{"compound": "clean amorphous HfO₂ surface", "system": "reaction Hf* + SiF4(g) → [1 Si in Hf's place]* + HfF4(g) at a top Hf atom (originally bonded to 5 O), lateral cell area of 1.19 nm²", "method": "ωB97M-V//r²SCAN+rVV10", "remark": "not checked against measurements; one patch of a glass that a learned potential made", "ΔE of the conversion reaction [eV]": 1.42}
{"compound": "bare molybdenum(110)", "system": "reaction Ru(tmm)(CO)3 → C7H5O3Ru* + H* (by C-H scission; Ru(tmm)(CO)3 = tricarbonyl(trimethylenemethane)ruthenium) at a full inhibitor layer of 3-hexyne (bound by hexyne → C6H9* + ½ H2; 3.3 per nm²), less one molecule per cell,, A = 1.54 nm², P = 10 Pa", "method": "transition-state theory on optB88-vdW//r²SCAN+rVV10", "remark": "not checked against measurements; an unconfirmed saddle; assumes that the H is carried off; with estimated vibrations", "log10 of net reaction events per site per second at 150 °C, disregarding competing reactions": -0.6, "log10 of net reaction events per site per second at 250 °C, disregarding competing reactions": 0.4, "log10 of net reaction events per site per second at 350 °C, disregarding competing reactions": -0.1}